- PtPBr (space group P3m1), neutral P vacancy, 27-atom cell: rev-vdW-DF2 mean density of states in a window of roughly ±0.4 eV centred on E<sub>F</sub> 0.356 states/eV per atom
- TaVN<sub>2</sub> (space group P-6, hexagonal): r2SCAN mean density of states in a window of roughly ±0.4 eV centred on E<sub>F</sub> 0.205 states/eV per atom
- Sr<sub>2</sub>PdAu<sub>3</sub>Ge<sub>4</sub> (space group C222, orthorhombic): PBEsol mean density of states in a window of roughly ±0.4 eV centred on E<sub>F</sub> 0.382 states/eV per atom, alloy formation enthalpy from the I4/mmm parent compounds SrPd<sub>2</sub>Ge<sub>2</sub> and SrAu<sub>2</sub>Ge<sub>2</sub> -0.595 meV/atom
- Ti<sub>2</sub>CoNiSi<sub>8</sub> (space group Cmmm, orthorhombic): r2SCAN mean density of states in a window of roughly ±0.4 eV centred on E<sub>F</sub> 0.345 states/eV per atom
- FeCoPdNi (space group Pmmm, orthorhombic), Cu<sub>Co</sub>, 25% Cu: WC mean density of states in a window of roughly ±0.4 eV centred on E<sub>F</sub> 0.772 states/eV per atom, spin polarisation in the vicinity of the Fermi level -53.12 %, net spin magnetisation per cell 20.54 μ_B, maximum site-projected spin moment 2.909 μ_B
- Sn<sub>2</sub>Si<sub>3</sub>C<sub>4</sub>Ge (space group P3m1, trigonal), Ge<sub>C</sub><sup>0</sup> (next to 1 Si), 40-atom cell: LDA mean density of states in a window of roughly ±0.4 eV centred on E<sub>F</sub> 0.109 states/eV per atom
- 1T-tantalum diselenide (space group P-3m1, trigonal), under -3% of biaxial strain in the (0001) plane: r2SCAN mean density of states in a window of roughly ±0.4 eV centred on E<sub>F</sub> 0.427 states/eV per atom
- Ru<sub>3</sub>Rh (space group Pm-3m, cubic): PBE mean density of states in a window of roughly ±0.4 eV centred on E<sub>F</sub> 1.088 states/eV per atom, G<sub>Hill</sub> 197.1 GPa, aggregate Young's modulus Y (VRH) 484.5 GPa, highest phonon frequency at q = 0 for the cell used in the calculation 169.0 cm^-1, Poisson's ratio ν<sub>H</sub> in the Hill approximation 0.229, longitudinal wave velocity of the polycrystalline aggregate 6.824 km/s